Simulation summary

compound; system; method; ΔE_ZPE for the activation barrier [eV]; ZPE correction to the reaction energy toward the non-interacting products [eV]
Si(100)-(2×1) slab fully F-capped at the dimers, one F per dimer atom; "etch step (*Si)2GeF2 → the surface without it + GeF2(g) (GeF2 leaving; once the site has reacted with 1 F2; Ge in place of the reacting Si atom), simulation cell with a 1.18 nm² cross-section parallel to the surface"; r2SCAN+rVV10; -0.06; -0.09